## GaAl2Sb3 [P3m1], +0.8% equibiaxial strain in (10-10)
PET-OMAD-S+D3(BJ) (machine-learned potential) results
ΔE vs. the undeformed cell: 1.168 meV atom⁻¹
half-trace of the in-plane stress tensor (compression negative): 0.834 GPa

## ordered Mg0.2Zn0.8O [R3m], under biaxial strain of +3% in the (0001) plane, other dimensions fixed
rigid-ion Morse (force field) results
ΔE vs. the undeformed cell: 20.49 meV atom⁻¹
half-trace of the in-plane stress tensor (compression negative): 8.642 GPa

## wurtzite gallium arsenide [P6_3mc], -3% equibiaxial strain in (0001)
MS2 results
ΔE vs. the undeformed cell: 23.78 meV atom⁻¹
half-trace of the in-plane stress tensor (compression negative): -5.787 GPa

## ordered Sc0.6Al0.4N [R-3m], -0.75% uniaxial deformation along [11-20]
GGA-PBE results
ΔE vs. the undeformed cell: 0.719 meV atom⁻¹
axial stress under uniaxial loading (tensile positive): -2.793 GPa

## Ga3PAs2 [Imm2], +1.12% shear, axes [010] and [100]
GFN1-xTB (tight binding) results
ΔE vs. the undeformed cell: 0.197 meV atom⁻¹
shearing stress (τ): 0.247 GPa

## Ba2ZrTiO6 [P4/mmm], +2.4% uniaxial deformation along [100]
PET-OMAD-S (machine-learned potential) results
ΔE vs. the undeformed cell: 5.940 meV atom⁻¹
axial stress under uniaxial loading (tensile positive): 5.792 GPa

## carbon [R-3m], +1% equibiaxial strain in (0001)
GFN1-xTB (tight binding) results
ΔE vs. the undeformed cell: 7.784 meV atom⁻¹
half-trace of the in-plane stress tensor (compression negative): 14.15 GPa

## Si2GeO6 [C222], -2% biaxial strain in the (100) plane
rigid-ion Morse (force field) results
ΔE vs. the undeformed cell: 7.057 meV atom⁻¹
half-trace of the in-plane stress tensor (compression negative): -3.773 GPa

## ScGaAl2N4 [P3m1], +0.75% equibiaxial strain in (0001)
PET-MAD-S 1.6 (machine-learned potential) results
ΔE vs. the undeformed cell: 1.478 meV atom⁻¹
half-trace of the in-plane stress tensor (compression negative): 2.685 GPa

## dhcp palladium [P6_3/mmc], under biaxial strain of +3% in the (0001) plane, other dimensions fixed
MEAM (force field) results
ΔE vs. the undeformed cell: 31.92 meV atom⁻¹
half-trace of the in-plane stress tensor (compression negative): 10.47 GPa

## rocksalt germanium selenide [Fm-3m], under biaxial strain of +3% in the (001) plane, other dimensions fixed
MACE-MPA-0 (machine-learned potential) results
ΔE vs. the undeformed cell: 20.12 meV atom⁻¹
half-trace of the in-plane stress tensor (compression negative): 4.353 GPa

## HfZrGe2O8 [I-4], under biaxial strain of -2.25% in the (001) plane, other dimensions fixed
SevenNet-0 (machine-learned potential) results
ΔE vs. the undeformed cell: 18.98 meV atom⁻¹
half-trace of the in-plane stress tensor (compression negative): -13.32 GPa